Calculated properties

MgNiCuGa (F-43m) was studied in r²SCAN, where its optical absorption per unit volume of a small spherical particle in water between 400 and 700 nm equals 17 μm²/μm³ and its optical absorption per unit volume of a small spherical particle in water between 700 and 1350 nm equals 7.1 μm²/μm³.
quadruple perovskite SrCu3Ru4O12 was studied in r²SCAN, where its optical absorption per unit volume of a small spherical particle in water between 400 and 700 nm equals 16 μm²/μm³ and its optical absorption per unit volume of a small spherical particle in water between 700 and 1350 nm equals 14 μm²/μm³.
Within r²SCAN, B2 LiAg is found to have an optical absorption per unit volume of a small spherical particle in water between 400 and 700 nm of 15 μm²/μm³ and an optical absorption per unit volume of a small spherical particle in water between 700 and 1350 nm of 1.5 μm²/μm³.
Within r²SCAN, Mg3PdAg (Cmcm) is found to have an optical absorption per unit volume of a small spherical particle in water between 400 and 700 nm of 23 μm²/μm³ and an optical absorption per unit volume of a small spherical particle in water between 700 and 1350 nm of 2.6 μm²/μm³.
Within r²SCAN, Sc3CSe2 (Immm) is found to have an optical absorption per unit volume of a small spherical particle in water between 400 and 700 nm of 9.2 μm²/μm³ and an optical absorption per unit volume of a small spherical particle in water between 700 and 1350 nm of 10 μm²/μm³.
Within r²SCAN, Ti3RhP2 (P-4m2) is found to have an optical absorption per unit volume of a small spherical particle in water between 400 and 700 nm of 15 μm²/μm³ and an optical absorption per unit volume of a small spherical particle in water between 700 and 1350 nm of 4.0 μm²/μm³.
Within r²SCAN, La2MgAu4Ga3 (P-4m2) is found to have an optical absorption per unit volume of a small spherical particle in water between 400 and 700 nm of 23 μm²/μm³ and an optical absorption per unit volume of a small spherical particle in water between 700 and 1350 nm of 6.1 μm²/μm³.
Within r²SCAN+rVV10, AuSbSe (Cm) is found to have an optical absorption per unit volume of a small spherical particle in water between 400 and 700 nm of 12 μm²/μm³ and an optical absorption per unit volume of a small spherical particle in water between 700 and 1350 nm of 3.1 μm²/μm³.
Within r²SCAN, h-HfRuP is found to have an optical absorption per unit volume of a small spherical particle in water between 400 and 700 nm of 10 μm²/μm³ and an optical absorption per unit volume of a small spherical particle in water between 700 and 1350 nm of 4.6 μm²/μm³.
MgGa4Al (C2/m) was studied in r²SCAN, where its optical absorption per unit volume of a small spherical particle in water between 400 and 700 nm equals 4.7 μm²/μm³ and its optical absorption per unit volume of a small spherical particle in water between 700 and 1350 nm equals 1.3 μm²/μm³.
Within r²SCAN, RhPdGe2 (Pmc21) is found to have an optical absorption per unit volume of a small spherical particle in water between 400 and 700 nm of 11 μm²/μm³ and an optical absorption per unit volume of a small spherical particle in water between 700 and 1350 nm of 4.2 μm²/μm³.
Within r²SCAN, Ag3Au8Zn2 (Cmmm) is found to have an optical absorption per unit volume of a small spherical particle in water between 400 and 700 nm of 28 μm²/μm³ and an optical absorption per unit volume of a small spherical particle in water between 700 and 1350 nm of 2.8 μm²/μm³.
Within r²SCAN+rVV10, Ti2TeS3 (Pm) is found to have an optical absorption per unit volume of a small spherical particle in water between 400 and 700 nm of 16 μm²/μm³ and an optical absorption per unit volume of a small spherical particle in water between 700 and 1350 nm of 4.7 μm²/μm³.
Ni2Rh2Zn (C2/m) was studied in r²SCAN, where its optical absorption per unit volume of a small spherical particle in water between 400 and 700 nm equals 12 μm²/μm³ and its optical absorption per unit volume of a small spherical particle in water between 700 and 1350 nm equals 2.8 μm²/μm³.
CeNdN2 (R-3m) was studied in r²SCAN, where its optical absorption per unit volume of a small spherical particle in water between 400 and 700 nm equals 14 μm²/μm³ and its optical absorption per unit volume of a small spherical particle in water between 700 and 1350 nm equals 12 μm²/μm³.
Within r²SCAN+rVV10, CaHfZnSb3 (P21/m) is found to have an optical absorption per unit volume of a small spherical particle in water between 400 and 700 nm of 13 μm²/μm³ and an optical absorption per unit volume of a small spherical particle in water between 700 and 1350 nm of 6.6 μm²/μm³.